Q: What does DFT-PBEsol give for (Mg + Sb)-doped rutile TiO2 (16-f.u. cell, Ti sites substituted with 1 Mg and 2 Sb) (most stable configuration found, cell and ions fully relaxed, P1 symmetry, ideal rutile axes (a ≤ b)) (remark: not checked against measurements; the rutile cell can't hold a distortion that may lower it; functionals disagree on whether it's polar; undoped rutile TiO2 comes out much too soft; includes local shifts around the defects)?
A: The avg. Ti polar shift ∥ a is 0.003 Å, the polar displacement parallel to b averaged over titanium sites is 0.054 Å and the polar displacement parallel to c averaged over titanium sites is 0.000 Å.